r²SCAN+U predicts that NaCrSi2O6 (space group C2/c) has a rms displacement at 298 K (Na, a) of 0.131 Å, a rms displacement at 298 K (Na, b) of 0.090 Å, a rms displacement at 298 K (Na, c) of 0.107 Å, a rms displacement at 298 K (Cr, a) of 0.056 Å, a rms displacement at 298 K (Cr, b) of 0.057 Å and a rms displacement at 298 K (Cr, c) of 0.057 Å. DFT (r2SCAN) predicts that K3 Na1 O8 W2 (space group C2/c) has a rms displacement at 298 K (W, a) of 0.121 Å, a rms displacement at 298 K (W, b) of 0.114 Å, a rms displacement at 298 K (W, c) of 0.102 Å, a rms displacement at 298 K (O, a) of 0.192 Å, a rms displacement at 298 K (O, b) of 0.170 Å and a rms displacement at 298 K (O, c) of 0.158 Å. DFT (r2SCAN) predicts that CdSb-type ZnAs has a rms displacement at 298 K (Zn, a) of 0.119 Å, a rms displacement at 298 K (Zn, b) of 0.105 Å, a rms displacement at 298 K (Zn, c) of 0.109 Å, a rms displacement at 298 K (As, a) of 0.084 Å, a rms displacement at 298 K (As, b) of 0.087 Å and a rms displacement at 298 K (As, c) of 0.089 Å. DFT (r2SCAN) gives Hg2SnSiP4 (space group I-4) a rms displacement at 298 K (P, c) of 0.098 Å and a rms displacement at 298 K (P, perpendicular to c) of 0.094 Å.